Relaxed structures from a DFT study of SiH3CH3 adsorbed on Si-terminated tetragonal WSi2(112) precovered with 12.9 O per nm²

They can include metastable forms and reference structures, such as a clean host or a free molecule. Learned potentials proposed many of the starting structures, and made any amorphous part.

A slab (CH6O16Si61W24), relaxed in rev-vdW-DF2 with the first 48 atoms held:
108
Lattice="12.8777 0 0 -3.2607 9.6582 0 0 0 27.5" pbc="T T F"
Si 3.079 3.092 6
Si 9.518 3.092 6
Si -0.154 6.311 6
Si 6.285 6.311 6
Si 3.051 9.531 6
Si 9.49 9.531 6
Si 5.51 2.3 6.67
Si 11.949 2.3 6.67
Si 2.276 5.519 6.67
Si 8.715 5.519 6.67
Si -0.957 8.739 6.67
Si 5.482 8.739 6.67
W 1.479 1.485 7.322
W 7.918 1.485 7.322
W 4.685 4.705 7.322
W 11.124 4.705 7.322
W 1.451 7.924 7.322
W 7.89 7.924 7.322
Si 3.887 0.671 7.973
Si 10.326 0.671 7.973
Si 0.654 3.89 7.973
Si 7.093 3.89 7.973
Si 3.86 7.109 7.973
Si 10.299 7.109 7.973
Si 3.085 3.098 8.643
Si 9.524 3.098 8.643
Si -0.148 6.317 8.643
Si 6.29 6.317 8.643
Si 3.057 9.537 8.643
Si 9.496 9.537 8.643
W 5.493 2.283 9.294
W 11.932 2.283 9.294
W 2.26 5.503 9.294
W 8.699 5.503 9.294
W -0.973 8.722 9.294
W 5.465 8.722 9.294
Si 1.462 1.468 9.946
Si 7.901 1.468 9.946
Si 4.668 4.688 9.946
Si 11.107 4.688 9.946
Si 1.435 7.907 9.946
Si 7.874 7.907 9.946
Si 3.893 0.676 10.616
Si 10.332 0.676 10.616
Si 0.66 3.896 10.616
Si 7.099 3.896 10.616
Si 3.866 7.115 10.616
Si 10.304 7.115 10.616
W 3.073 3.106 11.226
W 9.513 3.108 11.188
W -0.137 6.303 11.187
W 6.289 6.316 11.213
W 3.056 9.518 11.186
W 9.513 9.56 11.25
Si 5.498 2.342 12.022
Si 11.815 2.261 12.028
Si -0.939 8.742 12.017
Si 2.175 5.439 12.095
Si 8.692 5.609 12.063
Si 5.386 8.654 12.06
Si 1.69 1.432 12.5
Si 7.971 1.534 12.532
Si 1.592 7.92 12.543
Si 4.829 4.729 12.593
Si 11.241 4.737 12.552
Si 8.059 8.034 12.67
W 4.037 0.63 13.143
W 7.205 3.898 13.133
W 10.187 0.652 13.183
W 3.851 6.988 13.248
W 10.45 7.121 13.182
W 0.58 3.744 13.281
O 5.953 0.636 14.476
O -0.459 7.072 14.455
O 9.153 3.866 14.555
O -0.028 2.617 14.745
Si 2.418 5.378 14.702
Si 5.689 8.693 14.674
Si 3.73 2.436 14.762
O 5.873 6.989 14.793
Si 6.479 2.235 14.921
Si 6.904 5.647 14.87
O 2.701 3.711 14.954
Si 9.734 5.449 14.959
Si -0.289 5.475 14.988
Si 0.198 8.621 14.984
Si 3.03 8.675 14.987
Si 11.692 1.42 15.054
Si 9.298 2.226 15.067
Si -2.566 8.757 15.106
O 5.053 2.704 15.727
O 8.299 5.982 15.734
O 12.591 0.209 15.782
O -1.719 5.214 15.848
O 1.164 5.596 15.821
O 4.471 8.913 15.833
O 7.825 2.065 15.882
O 1.607 8.414 15.863
O -1.142 8.985 15.928
O 10.59 2.114 16.127
H 6.009 5.051 16.319
H 3.908 5.359 17.399
Si 5.369 5.337 17.701
H 5.629 7.798 17.802
H 7.137 6.959 18.288
C 6.04 6.942 18.356
H 5.753 4.134 18.485
H 5.76 7.057 19.414

A slab (CH6O16Si61W24), relaxed in rev-vdW-DF2 with the first 48 atoms held:
108
Lattice="12.8777 0 0 -3.2607 9.6582 0 0 0 27.5" pbc="T T F"
Si 3.079 3.092 6
Si 9.518 3.092 6
Si -0.154 6.311 6
Si 6.285 6.311 6
Si 3.051 9.531 6
Si 9.49 9.531 6
Si 5.51 2.3 6.67
Si 11.949 2.3 6.67
Si 2.276 5.519 6.67
Si 8.715 5.519 6.67
Si -0.957 8.739 6.67
Si 5.482 8.739 6.67
W 1.479 1.485 7.322
W 7.918 1.485 7.322
W 4.685 4.705 7.322
W 11.124 4.705 7.322
W 1.451 7.924 7.322
W 7.89 7.924 7.322
Si 3.887 0.671 7.973
Si 10.326 0.671 7.973
Si 0.654 3.89 7.973
Si 7.093 3.89 7.973
Si 3.86 7.109 7.973
Si 10.299 7.109 7.973
Si 3.085 3.098 8.643
Si 9.524 3.098 8.643
Si -0.148 6.317 8.643
Si 6.29 6.317 8.643
Si 3.057 9.537 8.643
Si 9.496 9.537 8.643
W 5.493 2.283 9.294
W 11.932 2.283 9.294
W 2.26 5.503 9.294
W 8.699 5.503 9.294
W -0.973 8.722 9.294
W 5.465 8.722 9.294
Si 1.462 1.468 9.946
Si 7.901 1.468 9.946
Si 4.668 4.688 9.946
Si 11.107 4.688 9.946
Si 1.435 7.907 9.946
Si 7.874 7.907 9.946
Si 3.893 0.676 10.616
Si 10.332 0.676 10.616
Si 0.66 3.896 10.616
Si 7.099 3.896 10.616
Si 3.866 7.115 10.616
Si 10.304 7.115 10.616
W 3.074 3.106 11.226
W 9.513 3.108 11.188
W -0.137 6.303 11.187
W 6.289 6.316 11.213
W 3.056 9.518 11.186
W 9.513 9.56 11.25
Si 5.498 2.342 12.022
Si 11.815 2.261 12.029
Si -0.939 8.742 12.017
Si 2.174 5.439 12.096
Si 8.692 5.609 12.062
Si 5.385 8.653 12.061
Si 1.689 1.433 12.5
Si 7.971 1.534 12.532
Si 1.592 7.92 12.543
Si 4.829 4.729 12.593
Si 11.241 4.737 12.552
Si 8.059 8.034 12.67
W 4.037 0.63 13.142
W 7.205 3.899 13.133
W 10.187 0.652 13.183
W 3.851 6.987 13.249
W 10.45 7.121 13.182
W 0.579 3.744 13.28
O 5.953 0.636 14.476
O -0.459 7.072 14.455
O 9.153 3.866 14.555
O -0.029 2.617 14.744
Si 2.419 5.379 14.705
Si 5.69 8.694 14.675
Si 3.729 2.436 14.76
O 5.874 6.989 14.794
Si 6.479 2.235 14.92
Si 6.905 5.649 14.869
O 2.699 3.711 14.952
Si 9.734 5.449 14.959
Si -0.288 5.475 14.989
Si 0.197 8.62 14.983
Si 3.03 8.676 14.986
Si 11.692 1.42 15.055
Si 9.298 2.226 15.068
Si -2.566 8.757 15.106
O 5.052 2.706 15.725
O 8.299 5.982 15.734
O 12.59 0.208 15.783
O -1.718 5.214 15.849
O 1.165 5.596 15.823
O 4.471 8.913 15.833
O 7.824 2.065 15.882
O 1.607 8.415 15.863
O -1.142 8.985 15.927
O 10.589 2.113 16.128
H 6.007 5.051 16.315
H 3.89 5.313 17.375
Si 5.348 5.311 17.692
H 5.584 7.774 17.798
H 7.081 6.949 18.337
C 5.983 6.923 18.367
H 5.744 4.107 18.469
H 5.665 7.037 19.415

A slab (CH6O16Si61W24), relaxed in rev-vdW-DF2 with the first 48 atoms held:
108
Lattice="12.8777 0 0 -3.2607 9.6582 0 0 0 27.5" pbc="T T F"
Si 3.079 3.092 6
Si 9.518 3.092 6
Si -0.154 6.311 6
Si 6.285 6.311 6
Si 3.051 9.531 6
Si 9.49 9.531 6
Si 5.51 2.3 6.67
Si 11.949 2.3 6.67
Si 2.276 5.519 6.67
Si 8.715 5.519 6.67
Si -0.957 8.739 6.67
Si 5.482 8.739 6.67
W 1.479 1.485 7.322
W 7.918 1.485 7.322
W 4.685 4.705 7.322
W 11.124 4.705 7.322
W 1.451 7.924 7.322
W 7.89 7.924 7.322
Si 3.887 0.671 7.973
Si 10.326 0.671 7.973
Si 0.654 3.89 7.973
Si 7.093 3.89 7.973
Si 3.86 7.109 7.973
Si 10.299 7.109 7.973
Si 3.085 3.098 8.643
Si 9.524 3.098 8.643
Si -0.148 6.317 8.643
Si 6.29 6.317 8.643
Si 3.057 9.537 8.643
Si 9.496 9.537 8.643
W 5.493 2.283 9.294
W 11.932 2.283 9.294
W 2.26 5.503 9.294
W 8.699 5.503 9.294
W -0.973 8.722 9.294
W 5.465 8.722 9.294
Si 1.462 1.468 9.946
Si 7.901 1.468 9.946
Si 4.668 4.688 9.946
Si 11.107 4.688 9.946
Si 1.435 7.907 9.946
Si 7.874 7.907 9.946
Si 3.893 0.676 10.616
Si 10.332 0.676 10.616
Si 0.66 3.896 10.616
Si 7.099 3.896 10.616
Si 3.866 7.115 10.616
Si 10.304 7.115 10.616
W 9.523 3.08 11.186
W -0.159 6.328 11.187
W 6.279 6.325 11.227
W 3.069 9.522 11.187
W 9.494 9.536 11.212
W 3.102 3.122 11.251
Si 5.529 2.303 12.017
Si 2.142 5.479 12.024
Si 8.704 5.562 12.023
Si 11.852 2.216 12.062
Si 5.38 8.658 12.092
Si -0.982 8.828 12.064
Si 8.059 1.482 12.543
Si 4.897 4.652 12.5
Si 11.178 4.753 12.532
Si 8.035 7.947 12.594
Si 1.567 7.958 12.551
Si 1.648 1.595 12.67
W 7.245 3.851 13.145
W 10.41 7.117 13.136
W 10.318 0.548 13.245
W 4.039 0.683 13.182
W 0.516 3.87 13.185
W 3.78 6.964 13.28
O 6.008 0.635 14.454
O 9.165 3.853 14.476
O -0.516 7.085 14.554
Si -0.717 2.255 14.688
O 3.182 5.838 14.74
Si 5.62 8.591 14.686
O 12.34 0.55 14.783
Si 6.951 5.657 14.77
Si 9.693 5.45 14.926
Si -2.771 8.865 14.875
Si 6.667 2.182 14.985
Si 9.501 2.234 14.984
O 5.934 6.937 14.978
Si 0.061 8.669 14.958
Si 2.914 8.696 14.983
Si 3.905 2.317 15.11
Si 2.024 4.638 15.053
Si -0.367 5.446 15.068
O 8.272 5.914 15.741
O -1.372 9.198 15.732
O 10.937 2.466 15.837
O 2.927 3.433 15.783
O 1.487 8.435 15.847
O 4.37 8.81 15.812
O 8.077 1.971 15.863
O 5.329 2.543 15.932
O 11.039 5.281 15.884
O 0.926 5.338 16.125
H 9.175 8.294 16.317
H 6.625 9.516 17.519
H 6.617 7.744 17.774
Si 8.933 8.649 17.809
H -0.019 0.306 18.01
C 7.091 8.688 18.074
H 9.648 7.556 18.517
H 6.88 8.849 19.142

A slab (CH6O16Si61W24), relaxed in rev-vdW-DF2 with the first 48 atoms held:
108
Lattice="12.8777 0 0 -3.2607 9.6582 0 0 0 27.5" pbc="T T F"
Si 3.079 3.092 6
Si 9.518 3.092 6
Si -0.154 6.311 6
Si 6.285 6.311 6
Si 3.051 9.531 6
Si 9.49 9.531 6
Si 5.51 2.3 6.67
Si 11.949 2.3 6.67
Si 2.276 5.519 6.67
Si 8.715 5.519 6.67
Si -0.957 8.739 6.67
Si 5.482 8.739 6.67
W 1.479 1.485 7.322
W 7.918 1.485 7.322
W 4.685 4.705 7.322
W 11.124 4.705 7.322
W 1.451 7.924 7.322
W 7.89 7.924 7.322
Si 3.887 0.671 7.973
Si 10.326 0.671 7.973
Si 0.654 3.89 7.973
Si 7.093 3.89 7.973
Si 3.86 7.109 7.973
Si 10.299 7.109 7.973
Si 3.085 3.098 8.643
Si 9.524 3.098 8.643
Si -0.148 6.317 8.643
Si 6.29 6.317 8.643
Si 3.057 9.537 8.643
Si 9.496 9.537 8.643
W 5.493 2.283 9.294
W 11.932 2.283 9.294
W 2.26 5.503 9.294
W 8.699 5.503 9.294
W -0.973 8.722 9.294
W 5.465 8.722 9.294
Si 1.462 1.468 9.946
Si 7.901 1.468 9.946
Si 4.668 4.688 9.946
Si 11.107 4.688 9.946
Si 1.435 7.907 9.946
Si 7.874 7.907 9.946
Si 3.893 0.676 10.616
Si 10.332 0.676 10.616
Si 0.66 3.896 10.616
Si 7.099 3.896 10.616
Si 3.866 7.115 10.616
Si 10.304 7.115 10.616
W 9.523 3.08 11.186
W -0.159 6.327 11.187
W 6.279 6.325 11.226
W 3.068 9.522 11.187
W 9.494 9.536 11.212
W 3.102 3.122 11.25
Si 5.528 2.304 12.017
Si 2.142 5.479 12.025
Si 8.704 5.562 12.023
Si 11.852 2.216 12.063
Si 5.381 8.658 12.092
Si -0.981 8.828 12.064
Si 8.058 1.482 12.543
Si 4.897 4.652 12.5
Si 11.178 4.753 12.532
Si 8.035 7.948 12.594
Si 1.567 7.957 12.551
Si 1.648 1.595 12.671
W 7.244 3.851 13.145
W 10.41 7.117 13.135
W 10.317 0.549 13.244
W 4.039 0.683 13.182
W 0.516 3.87 13.186
W 3.781 6.964 13.28
O 6.008 0.635 14.453
O 9.164 3.853 14.476
O -0.517 7.084 14.553
Si -0.715 2.255 14.688
O 3.182 5.838 14.742
Si 5.618 8.591 14.685
O 12.342 0.551 14.782
Si 6.949 5.657 14.769
Si 9.692 5.451 14.926
Si -2.771 8.864 14.876
Si 6.667 2.182 14.985
Si 9.5 2.235 14.984
O 5.931 6.936 14.974
Si 0.061 8.668 14.957
Si 2.914 8.696 14.983
Si 3.904 2.317 15.109
Si 2.024 4.639 15.054
Si -0.368 5.445 15.068
O 8.271 5.917 15.739
O -1.371 9.197 15.733
O 10.937 2.464 15.837
O 2.927 3.432 15.782
O 1.487 8.434 15.847
O 4.369 8.81 15.813
O 8.077 1.971 15.864
O 5.329 2.543 15.931
O 11.038 5.281 15.885
O 0.925 5.338 16.125
H 9.178 8.297 16.314
H 6.629 9.553 17.494
H 6.617 7.782 17.768
Si 8.934 8.679 17.8
H -0.012 0.335 17.977
C 7.092 8.729 18.057
H 9.64 7.59 18.526
H 6.878 8.902 19.123

A slab (CH6O16Si61W24), relaxed in rev-vdW-DF2 with the first 48 atoms held:
108
Lattice="12.8777 0 0 -3.2607 9.6582 0 0 0 27.5" pbc="T T F"
Si 3.079 3.092 6
Si 9.518 3.092 6
Si -0.154 6.311 6
Si 6.285 6.311 6
Si 3.051 9.531 6
Si 9.49 9.531 6
Si 5.51 2.3 6.67
Si 11.949 2.3 6.67
Si 2.276 5.519 6.67
Si 8.715 5.519 6.67
Si -0.957 8.739 6.67
Si 5.482 8.739 6.67
W 1.479 1.485 7.322
W 7.918 1.485 7.322
W 4.685 4.705 7.322
W 11.124 4.705 7.322
W 1.451 7.924 7.322
W 7.89 7.924 7.322
Si 3.887 0.671 7.973
Si 10.326 0.671 7.973
Si 0.654 3.89 7.973
Si 7.093 3.89 7.973
Si 3.86 7.109 7.973
Si 10.299 7.109 7.973
Si 3.085 3.098 8.643
Si 9.524 3.098 8.643
Si -0.148 6.317 8.643
Si 6.29 6.317 8.643
Si 3.057 9.537 8.643
Si 9.496 9.537 8.643
W 5.493 2.283 9.294
W 11.932 2.283 9.294
W 2.26 5.503 9.294
W 8.699 5.503 9.294
W -0.973 8.722 9.294
W 5.465 8.722 9.294
Si 1.462 1.468 9.946
Si 7.901 1.468 9.946
Si 4.668 4.688 9.946
Si 11.107 4.688 9.946
Si 1.435 7.907 9.946
Si 7.874 7.907 9.946
Si 3.893 0.676 10.616
Si 10.332 0.676 10.616
Si 0.66 3.896 10.616
Si 7.099 3.896 10.616
Si 3.866 7.115 10.616
Si 10.304 7.115 10.616
W 9.523 3.08 11.186
W -0.159 6.324 11.189
W 6.279 6.325 11.225
W 3.066 9.526 11.184
W 9.497 9.536 11.222
W 3.1 3.118 11.252
Si 5.526 2.304 12.014
Si 8.704 5.558 12.017
Si 11.854 2.214 12.065
Si 2.144 5.48 12.05
Si 5.37 8.661 12.119
Si -0.962 8.815 12.051
Si 8.056 1.483 12.539
Si 4.893 4.648 12.501
Si 11.178 4.749 12.533
Si 1.578 7.951 12.548
Si 8.022 7.95 12.585
Si 1.645 1.589 12.665
W 7.238 3.849 13.138
W 10.41 7.12 13.128
W 10.309 0.556 13.243
W 4.045 0.678 13.179
W 0.512 3.87 13.191
W 3.796 6.955 13.27
O 6.021 0.629 14.452
O 9.138 3.88 14.489
O -0.518 7.086 14.565
Si -0.736 2.254 14.694
Si 6.908 5.666 14.728
Si -2.695 8.959 14.713
O 12.305 0.53 14.847
O 3.181 5.844 14.764
Si 5.731 8.64 14.847
Si 9.666 5.484 14.926
O 5.842 6.928 14.866
Si 6.658 2.181 14.977
Si 9.483 2.259 14.974
Si 0.084 8.662 14.956
Si 2.945 8.688 14.978
Si 3.896 2.317 15.103
Si 2.022 4.654 15.059
Si -0.384 5.444 15.076
O 8.223 5.982 15.691
O -1.376 9.233 15.689
O 10.914 2.478 15.838
O 2.913 3.427 15.774
O 1.51 8.427 15.841
O 4.38 8.819 15.846
O 8.067 1.979 15.862
O 5.321 2.541 15.925
O 11.012 5.293 15.882
O 0.909 5.331 16.133
H 6.916 8.797 16.275
Si 7.112 8.618 17.802
H 8.591 8.47 17.928
H 6.415 7.345 18.132
H 8.622 0.611 18.347
H 10.233 1.373 18.305
C 9.678 0.479 18.621
H 9.751 0.39 19.715

A slab (CH6O16Si61W24), relaxed in rev-vdW-DF2 with the first 48 atoms held:
108
Lattice="12.8777 0 0 -3.2607 9.6582 0 0 0 27.5" pbc="T T F"
Si 3.079 3.092 6
Si 9.518 3.092 6
Si -0.154 6.311 6
Si 6.285 6.311 6
Si 3.051 9.531 6
Si 9.49 9.531 6
Si 5.51 2.3 6.67
Si 11.949 2.3 6.67
Si 2.276 5.519 6.67
Si 8.715 5.519 6.67
Si -0.957 8.739 6.67
Si 5.482 8.739 6.67
W 1.479 1.485 7.322
W 7.918 1.485 7.322
W 4.685 4.705 7.322
W 11.124 4.705 7.322
W 1.451 7.924 7.322
W 7.89 7.924 7.322
Si 3.887 0.671 7.973
Si 10.326 0.671 7.973
Si 0.654 3.89 7.973
Si 7.093 3.89 7.973
Si 3.86 7.109 7.973
Si 10.299 7.109 7.973
Si 3.085 3.098 8.643
Si 9.524 3.098 8.643
Si -0.148 6.317 8.643
Si 6.29 6.317 8.643
Si 3.057 9.537 8.643
Si 9.496 9.537 8.643
W 5.493 2.283 9.294
W 11.932 2.283 9.294
W 2.26 5.503 9.294
W 8.699 5.503 9.294
W -0.973 8.722 9.294
W 5.465 8.722 9.294
Si 1.462 1.468 9.946
Si 7.901 1.468 9.946
Si 4.668 4.688 9.946
Si 11.107 4.688 9.946
Si 1.435 7.907 9.946
Si 7.874 7.907 9.946
Si 3.893 0.676 10.616
Si 10.332 0.676 10.616
Si 0.66 3.896 10.616
Si 7.099 3.896 10.616
Si 3.866 7.115 10.616
Si 10.304 7.115 10.616
W 9.522 3.08 11.186
W -0.159 6.328 11.187
W 6.279 6.325 11.227
W 3.069 9.522 11.187
W 9.494 9.536 11.212
W 3.102 3.122 11.25
Si 5.529 2.304 12.017
Si 2.142 5.479 12.024
Si 8.704 5.562 12.023
Si 11.852 2.216 12.063
Si 5.38 8.658 12.092
Si -0.982 8.828 12.064
Si 8.058 1.482 12.543
Si 4.897 4.652 12.5
Si 11.178 4.753 12.533
Si 8.035 7.948 12.594
Si 1.567 7.958 12.551
Si 1.649 1.595 12.67
W 7.244 3.852 13.145
W 10.41 7.117 13.136
W 10.317 0.549 13.244
W 4.039 0.683 13.182
W 0.516 3.87 13.186
W 3.78 6.964 13.28
O 6.008 0.635 14.453
O 9.164 3.854 14.476
O -0.516 7.084 14.553
Si -0.715 2.255 14.688
O 3.183 5.838 14.741
Si 5.619 8.591 14.685
O 12.342 0.55 14.784
Si 6.951 5.657 14.771
Si 9.693 5.451 14.926
Si -2.771 8.864 14.876
Si 6.668 2.182 14.985
Si 9.5 2.235 14.983
O 5.935 6.938 14.979
Si 0.062 8.668 14.957
Si 2.914 8.696 14.983
Si 3.905 2.317 15.109
Si 2.024 4.638 15.053
Si -0.367 5.445 15.068
O 8.273 5.917 15.741
O -1.37 9.198 15.731
O 10.937 2.465 15.836
O 2.927 3.432 15.782
O 1.488 8.434 15.847
O 4.369 8.81 15.812
O 8.078 1.971 15.863
O 5.329 2.543 15.932
O 11.04 5.281 15.885
O 0.926 5.338 16.125
H 9.183 8.296 16.323
H 6.665 9.634 17.469
H 6.585 7.868 17.758
Si 8.934 8.686 17.806
H 0.027 0.32 17.992
C 7.092 8.8 18.044
H 9.595 7.576 18.543
H 6.873 8.99 19.107

A slab (O16Si60W24), relaxed in rev-vdW-DF2 with the first 48 atoms held:
100
Lattice="12.8777 0 0 -3.2607 9.6582 0 0 0 27.5" pbc="T T F"
Si 3.079 3.092 6
Si 9.518 3.092 6
Si -0.154 6.311 6
Si 6.285 6.311 6
Si 3.051 9.531 6
Si 9.49 9.531 6
Si 5.51 2.3 6.67
Si 11.949 2.3 6.67
Si 2.276 5.519 6.67
Si 8.715 5.519 6.67
Si -0.957 8.739 6.67
Si 5.482 8.739 6.67
W 1.479 1.485 7.322
W 7.918 1.485 7.322
W 4.685 4.705 7.322
W 11.124 4.705 7.322
W 1.451 7.924 7.322
W 7.89 7.924 7.322
Si 3.887 0.671 7.973
Si 10.326 0.671 7.973
Si 0.654 3.89 7.973
Si 7.093 3.89 7.973
Si 3.86 7.109 7.973
Si 10.299 7.109 7.973
Si 3.085 3.098 8.643
Si 9.524 3.098 8.643
Si -0.148 6.317 8.643
Si 6.29 6.317 8.643
Si 3.057 9.537 8.643
Si 9.496 9.537 8.643
W 5.493 2.283 9.294
W 11.932 2.283 9.294
W 2.26 5.503 9.294
W 8.699 5.503 9.294
W -0.973 8.722 9.294
W 5.465 8.722 9.294
Si 1.462 1.468 9.946
Si 7.901 1.468 9.946
Si 4.668 4.688 9.946
Si 11.107 4.688 9.946
Si 1.435 7.907 9.946
Si 7.874 7.907 9.946
Si 3.893 0.676 10.616
Si 10.332 0.676 10.616
Si 0.66 3.896 10.616
Si 7.099 3.896 10.616
Si 3.866 7.115 10.616
Si 10.304 7.115 10.616
W 3.072 3.106 11.225
W 9.514 3.106 11.189
W -0.137 6.303 11.186
W 6.291 6.317 11.219
W 3.055 9.519 11.187
W 9.512 9.559 11.251
Si 5.495 2.342 12.021
Si 11.814 2.26 12.035
Si -0.938 8.743 12.017
Si 2.173 5.441 12.094
Si 8.706 5.599 12.052
Si 5.384 8.652 12.069
Si 1.687 1.432 12.5
Si 7.971 1.53 12.535
Si 1.589 7.923 12.545
Si 4.819 4.731 12.585
Si 11.245 4.736 12.552
Si 8.055 8.03 12.663
W 4.033 0.634 13.142
W 7.204 3.899 13.127
W 10.185 0.65 13.187
W 3.844 6.991 13.249
W 10.452 7.12 13.179
W 0.584 3.745 13.282
O 5.94 0.648 14.48
O -0.465 7.074 14.453
O 9.149 3.869 14.558
O -0.028 2.621 14.745
Si 2.411 5.385 14.706
Si 6.962 5.733 14.719
Si 5.681 8.698 14.702
Si 3.721 2.444 14.764
O 5.84 6.975 14.833
Si 6.472 2.249 14.929
O 2.676 3.712 14.933
Si 9.74 5.448 14.957
Si -0.289 5.478 14.991
Si 0.19 8.624 14.984
Si 3.021 8.687 14.992
Si 11.69 1.429 15.057
Si 9.293 2.229 15.073
Si -2.573 8.756 15.108
O 5.047 2.742 15.706
O 8.284 6.015 15.685
O 12.583 0.21 15.774
O -1.719 5.212 15.848
O 1.16 5.606 15.823
O 4.457 8.93 15.834
O 7.82 2.068 15.878
O 1.597 8.419 15.86
O -1.149 8.989 15.924
O 10.588 2.123 16.125
